At the DFT (PBE) level, the PbSiGe2 (100) surface (space group Pmn21, orthorhombic) (d_slab = 4.2 Å) shows an IP of 4.3 eV.